Si-site P substitution at the coincidence interface joining Pnma NiSi(010) to Ta-terminated WC-type TaN(0001), most stable site, one solute atom per 1.42 nm², matched at 5:19 surface cells, rotated by 7.4°, TaN strained by 3.5% and -3% by DFT (r2SCAN) (remark: an idealized interface, with no sites tried inside the TaN) => shortest P-Ni distance from the solute 2.17 Å, shortest P-Ta distance from the solute 2.51 Å, shortest P-Si distance from the solute 2.82 Å, Bader charge of the P solute -0.79 e, Voronoi volume of the P solute 12.5 Å³